- stibnite antimony(III) sulfide, +3% biaxial strain in the (001) plane: r²SCAN+D3(BJ) (remark: without LO-TO splitting) highest optical phonon frequency at Γ 341 cm-1
- PtNi in R-3m: PBEsol+SOC calculated band gap 0.00 eV; vs lab value: Pt0.5Ni0.5 (alloy, disordered fcc, Fm-3m): band gap 0 eV (a metal, no gap)
- BaFeRuO6 in P312: DFT-PBEsol (remark: doubtful) net magnetization 0.01 Bohr magnetons per atom
- W<sub>2</sub>InGaO<sub>8</sub> in Imm2, at 1.5 GPa: DFT-PBEsol lowest zone-center optical phonon frequency (negative if imaginary) 84.61 cm-1
- La<sub>6</sub>BiPSe<sub>4</sub> in C2/m: DFT-PBEsol lowest zone-center optical phonon frequency (negative if imaginary) 69.70 cm-1
- double perovskite Ba<sub>2</sub>ErBiO<sub>6</sub>: DFT-HSE06 net magnetization 0.30 Bohr magnetons per atom
- ZrPt<sub>6</sub>Al in P4/mmm: DFT-r2SCAN mean atomic volume 15.5 A^3/atom
- CsNaY<sub>2</sub>Se<sub>4</sub> in P-6m2: DFT-PBEsol CBM effective mass 0.48 m₀